- amorphous SiO2 surface at a coverage of 4.1 OH per nm², N atom (in C11H24N3Zr; bonded to 2 C and Zr; N-C 1.44 to 1.45 Å, N-Zr 2.04 Å) of reacted ZrCp(NMe2)3 (turned into C11H24N3Zr (with H from the slab, on O)), coverage 0.69 per nm²: HSE06 ΔSCF on r2SCAN+rVV10 geometries (remark: its lab check passed, but had no case like this; one small patch, and a learned potential made the glass; the surface is metastable, as it has a lower form; other products may be lower) N 1s BE (vs. E_vac of the adsorbate-free surface, one-point calibration to experiment) 402.97 eV
- amorphous form of InGaZnO4, O vacancy holding one H (charge 0; as H on metal; the missing O was bonded to 2 Ga and 1 Zn; nearest metals Ga at 1.9 Å, Zn at 2.5 Å, Ga at 2.9 Å, Ga at 3.0 Å and In at 3.6 Å): HSE06 (remark: not checked against measurements; a learned potential made the glass) energy measured from the midpoint of the two neighbouring charge states' energies (never thermodynamically stable if positive) 1.14 eV